Calculated properties

Task: estimate the r²SCAN+D3(BJ)+SOC result for TiNb2CN2 in I4/mmm.
Answer: energy of formation -1.26 eV per atom

Task: estimate the PET-MAD-S 1.6 (machine-learned potential) result for Mo3Ta in #65.
Answer: energy of formation -0.05 eV per atom